Computed values

When tetragonal Pt₅SnSb (P4/mmm) is calculated with LDA, the volume is 17.1 Å³ per atom.
We ran BEEF-vdW on rhombohedral Pb₃SnS₄ (R3̄m) and found that its lowest optical phonon at the zone centre (negative if imaginary) is -37.45 cm⁻¹.
When CoVO3 (R-3) is calculated with LDA, the magnetic moment is 0.40 μB per atom.
We ran PBEsol on trigonal HfZr₄VN₆ (P3m1) (remark: not the ground state; doubtful) and found that its volume is 11.2 Å³ per atom.
We ran SCAN+rVV10 on CaIrO3-type magnesium metasilicate (+2% uniaxial deformation along [010], cell otherwise fixed) and found that its energy relative to the unstrained cell is 4.071 meV/atom and its uniaxial stress, positive in tension is 8.613 GPa.
When In4GaAsSb4 (Imm2) (at 1.5 GPa) is calculated with r2SCAN, the volume is 31.6 Å³ per atom.
We ran r2SCAN on orthorhombic NbPd (Pmma) and found that its transverse speed of sound in a polycrystal is 1.913 km/s and its elastic Debye temperature is 255.6 K.
When Be3Cu5S6Se2 (P3m1) is calculated with PBEsol, the elastic constant C33 is 170.8 GPa, the elastic constant C44 is 27.73 GPa, the Poisson's ratio (Hill average) is 0.351, the longitudinal speed of sound in a polycrystal is 5.474 km/s, the transverse speed of sound in a polycrystal is 2.623 km/s and the elastic Debye temperature is 345.4 K.
When hexagonal Mg₃Ir₂RhAl₃ (P6̄2m) is calculated with LDA, the formation energy is -0.58 eV per atom.
When monoclinic Lu₆In₃PN₂ (C2/m) is calculated with PBEsol, the elastic Debye temperature is 280.1 K.
We ran PBEsol on monoclinic Ag₃NbS₂TeSe (Cm) and found that its bulk modulus is 28 GPa.
When tetragonal ZrNiCuSi₂ (I4̄m2) (ε_[100] = -2.4%, uniaxial) is calculated with HSE06, the density of states within about 0.2 eV of the Fermi level is 0.199 states/eV per atom, the energy relative to the unstrained cell is 5.154 meV/atom and the uniaxial stress, positive in tension is -4.843 GPa.
We ran PBEsol on tetragonal LuGe₂TaO₈ (I4̄) and found that its lowest optical phonon at the zone centre (negative if imaginary) is 132.7 cm⁻¹, its mean electronic relative permittivity is 5.013, its mean lattice thermal conductivity at 300 K is 6.976 W/(m K), its lattice thermal conductivity across the c axis at 300 K is 7.762 W/(m K), its mean lattice thermal conductivity at 300 K with a single isotope of each element is 7.007 W/(m K) and its long-wavelength refractive index (mean over directions) is 2.239.
When rhombohedral Mg₂InGa₃O₈ (R3̄m) is calculated with PET-OMAD-S (machine-learned potential) (remark: without LO-TO splitting), the highest zone-center phonon is 643 cm⁻¹.
We ran r2SCAN+SOC on Ta2PdSi2 (Immm) and found that its volume is 15.0 Å³ per atom.
When monoclinic Cd₃HgZn₂Te₆ (Cm) (ε_biax = +1% in the (100) plane) is calculated with HISS, the volume is 32.8 Å³ per atom.